Simulation summary

Compound & Case & Method & Remark & Result \\
\hline
neutral Si atom interacting with a neutral La atom in vacuum & lowest-energy state found, separate α and β spatial orbitals & scalar-relativistic Hartree-Fock & unlike r2SCAN's & number of unpaired electrons (nα − nβ) at r = 0.25 Å 5; number of unpaired electrons (nα − nβ) at r = 0.3 Å 5; number of unpaired electrons (nα − nβ) at r = 0.35 Å 3; number of unpaired electrons (nα − nβ) at r = 0.4 Å 3; number of unpaired electrons (nα − nβ) at r = 0.6 Å 3; number of unpaired electrons (nα − nβ) at r = 1 Å 5 \\
neutral Li atom interacting with a neutral Mo atom in vacuum & lowest-energy state found, separate α and β spatial orbitals & scalar-relativistic r2SCAN & - & number of unpaired electrons (nα − nβ) at r = 1.4 Å 3; number of unpaired electrons (nα − nβ) at r = 1.5 Å 5; number of unpaired electrons (nα − nβ) at r = 1.6 Å 5; number of unpaired electrons (nα − nβ) at r = 1.8 Å 5; number of unpaired electrons (nα − nβ) at r = 2 Å 5; number of unpaired electrons (nα − nβ) at r = 2.2 Å 5 \\
an isolated pair of neutral Nb and Mo atoms & lowest electronic state found, spin-unrestricted & scalar-relativistic r2SCAN & - & number of unpaired electrons (nα − nβ) at r = 1.5 Å 1; number of unpaired electrons (nα − nβ) at r = 1.6 Å 1; number of unpaired electrons (nα − nβ) at r = 1.8 Å 1 \\
isolated neutral Tc–Tc atom pair & lowest-energy state found, separate α and β spatial orbitals & scalar-relativistic MP2 & unlike r2SCAN's & number of unpaired electrons (nα − nβ) at r = 0.45 Å 2; number of unpaired electrons (nα − nβ) at r = 1.1 Å 2 \\
neutral O atom interacting with a neutral V atom in vacuum & lowest-energy state found, separate α and β spatial orbitals & scalar-relativistic r2SCAN & - & number of unpaired electrons (nα − nβ) at r = 0.125 Å 1; number of unpaired electrons (nα − nβ) at r = 0.15 Å 1; number of unpaired electrons (nα − nβ) at r = 0.2 Å 1; number of unpaired electrons (nα − nβ) at r = 0.25 Å 1; number of unpaired electrons (nα − nβ) at r = 0.3 Å 1; number of unpaired electrons (nα − nβ) at r = 0.35 Å 1 \\
neutral Y atom interacting with a neutral Au atom in vacuum & lowest-energy state found, separate α and β spatial orbitals & scalar-relativistic MP2 & unlike r2SCAN's & number of unpaired electrons (nα − nβ) at r = 0.4 Å 0.00 \\
neutral K atom interacting with a neutral Ag atom in vacuum & lowest-energy state found, separate α and β spatial orbitals & scalar-relativistic MP2 & unlike r2SCAN's & number of unpaired electrons (nα − nβ) at r = 0.4 Å 2; number of unpaired electrons (nα − nβ) at r = 0.45 Å 2 \\
neutral As atom interacting with a neutral Sb atom in vacuum & lowest-energy state found, separate α and β spatial orbitals & scalar-relativistic Hartree-Fock & unlike r2SCAN's & number of unpaired electrons (nα − nβ) at r = 0.3 Å 2 \\
neutral Sr atom interacting with a neutral Pd atom in vacuum & lowest-energy state found, separate α and β spatial orbitals & scalar-relativistic r2SCAN & - & number of unpaired electrons (nα − nβ) at r = 1.4 Å 0.00; number of unpaired electrons (nα − nβ) at r = 1.5 Å 0.00; number of unpaired electrons (nα − nβ) at r = 1.6 Å 0.00; number of unpaired electrons (nα − nβ) at r = 1.8 Å 0.00; number of unpaired electrons (nα − nβ) at r = 2 Å 0.00; number of unpaired electrons (nα − nβ) at r = 2.2 Å 0.00 \\
neutral Sb atom interacting with a neutral I atom in vacuum & lowest-energy state found, separate α and β spatial orbitals & scalar-relativistic Hartree-Fock & unlike r2SCAN's & number of unpaired electrons (nα − nβ) at r = 0.6 Å 4 \\
neutral Na atom interacting with a neutral Cr atom in vacuum & lowest-energy state found, separate α and β spatial orbitals & scalar-relativistic CCSD(T) & unlike r2SCAN's & number of unpaired electrons (nα − nβ) at r = 0.5 Å 1; number of unpaired electrons (nα − nβ) at r = 0.6 Å 1; number of unpaired electrons (nα − nβ) at r = 0.7 Å 1 \\
an isolated pair of neutral Br and Os atoms & lowest electronic state found, spin-unrestricted & scalar-relativistic PBE0 & unlike r2SCAN's & number of unpaired electrons (nα − nβ) at r = 1.5 Å 1 \\